We ran hybrid DFT (HSE06) on O_i defect in amorphous In-Ga-Zn oxide, cation ratio In:Ga:Zn = 2:3:1 (at a site where it rests at charge 0 as a peroxide ion, with O bonded to Ga at 1.91 Å, In at 2.13 Å, and O bonded to Zn at 2.05 Å, In at 2.25 Å, In at 2.62 Å, Fermi level at the conduction band minimum, against ½O2) (remark: a learned potential made the glass; not checked against measurements, and a related check on crystals missed; a single hole may be bound too weakly; one site in one model) and found that its E_f (q = -1) is 0.38 eV.